Calculated properties

According to r2SCAN shifted to the HSE06 gap+SOC, F1 Ir1 S1 (R3m) has a n(0) of 2.77, a high-frequency dielectric constant of 7.68, a refractive index at 589 nm of 3.06, a Δn(λ → ∞) of 0.767, a birefringence (λ = 589 nm) of 1.015 and an energy at which direct absorption first reaches 1 per micrometre of 2.75 eV. According to r2SCAN+rVV10, C$_4$H$_5$IN$_4$O$_2$ (P$\bar{1}$) has a 11 component of the elastic stiffness tensor in Voigt notation of 14.3 GPa, a 12 component of the elastic stiffness tensor in Voigt notation of 8.8 GPa, a 13 component of the elastic stiffness tensor in Voigt notation of 11.4 GPa, a 22 component of the elastic stiffness tensor in Voigt notation of 53.0 GPa, a 23 component of the elastic stiffness tensor in Voigt notation of 7.4 GPa and a 33 component of the elastic stiffness tensor in Voigt notation of 30.2 GPa. At the DFT-r2SCAN level, Cs$_2$S$_2$O$_3$·H$_2$O (C2/m) shows a distance between the nearest hydrogen and oxygen atoms of 0.98 angstrom, a distance between the nearest sulfur and oxygen atoms of 1.48 angstrom, a NN S–S separation of 2.05 angstrom and a distance between the nearest cesium and oxygen atoms of 3.06 angstrom. At the DFT-r2SCAN level, Fe1 La2 Si3 (Fmmm) shows a magnetic moment per atom of 0.00 μ_B/atom. At the DFT-r2SCAN level, Fe4RhIr3 (Pmmm) shows a magnetic moment per atom of 0.00 μ_B/atom. According to r2SCAN+SOC, C$_{10}$H$_{16}$N$_2$S$_2$ (C2/c) has a magnitude of the valence-band spin splitting of 0.00 meV, a spin-splitting coefficient α$_{VB}$ of 0.00 eV Å, a magnitude of the conduction-band spin splitting of 0.00 meV and a spin-splitting coefficient α$_{CB}$ of 0.00 eV Å. At the r2SCAN+rVV10 level, C$_9$H$_6$O$_3$OsTe (P2$_1$/c) shows a Bader volume averaged over Os sites of 17.2 Å3, a Bader volume averaged over H sites of 7.1 Å3, a Bader volume averaged over C sites of 11.2 Å3, a Bader volume averaged over O sites of 19.5 Å3 and a Bader volume averaged over Te sites of 34.9 Å3. At the DFT-r2SCAN level, Ca2 In2 Mg3 (C2/m) shows a mean net atomic charge of Ca from Bader analysis of 1.33 e, a mean net atomic charge of Mg from Bader analysis of 0.85 e and a mean net atomic charge of In from Bader analysis of -2.61 e.